Task: estimate the ωB97M-V//ωB97X-D3(BJ) result for the electron-induced breakup of a free Cu(CO) molecule into atomic copper, the CO⁺ cation and 2 outgoing electrons (remark: not checked against measurements).
Answer: thermochemical threshold energy at 0 K 14.54 eV

Q: What does transition-state theory on ωB97M-V//r2SCAN+rVV10 give for the reaction [C5H13O2Si]* + HfCl4 → Cl* + [C5H13O2Si]HfCl3* at a full inhibitor layer of trimethoxy(propyl)silane (bound by Si(nPr)(OMe)3 + H* → SiC5H13O2* + CH4O; 2.3 per nm²), less one molecule per cell, on hydroxylated m-ZrO2(-111) with 4.5 × 10¹⁴ bridging OH/cm² (10 Pa gas pressure, 1.33 nm² cell) (remark: not checked against measurements; with estimated vibrations)?
A: The log10 of the rate constant of the reaction from the adsorbed state in s⁻¹ (250 °C) is -18.9.

Q: What does transition-state theory on HSE06-D3(BJ)//r2SCAN+rVV10 give for the reaction C2H7ClNSi* + H* → C2H8ClNSi at a full inhibitor layer of dichlorodimethylsilane (bound by SiMe2Cl2 + H* → SiC2H6Cl* + HCl; 2.6 per nm²) on a-Si3N4 with 4.3 NH2/nm² and 4.3 NH/nm² (1.16 nm² periodic slab model) (remark: r2SCAN+rVV10 missed its lab check on layers' densities and losses; its edge-sharing tetrahedra may be unusually reactive; one patch of a glass that a learned potential made; the products lie above the transition state; the slab has a lower form)?
A: The Arrhenius activation energy of the forward reaction (250 °C) is 2.31 eV and the log10 of the rate constant of the forward reaction in s⁻¹ (250 °C) is -9.1.

Task: estimate the HSE06 ΔSCF on r2SCAN geometries result for a Ga atom (neighbours O at 1.84, 1.84, 1.86 and 1.88 Å; nearest metal Ga at 2.98 Å; 2.39 Å from the defect) at interstitial H (charge +1; as a hydroxyl; nearest metals Ga at 2.4 Å, Zn at 2.5 Å, Zn at 2.7 Å, Zn at 2.8 Å and Ga at 2.9 Å) in amorphous InGaZnO4 (remark: not checked against measurements; a learned potential made the glass; includes a lasting rearrangement of the glass; without the cell's charged background, about 0.2 eV higher per unit of positive charge).
Answer: core-level Ga 2p binding-energy shift (relative to its element's mean in the defect-free film) 0.36 eV